Within PBEsol, Ag2Al2STe3 (space group C2, No. 5) is found to have an electron band mass of 0.13 m_e.
Within PBEsol, ZnRhIn2 (space group P4/mmm, No. 123) is found to have a lowest optical phonon frequency at Γ (imaginary shown as negative) of -67.82 cm-1.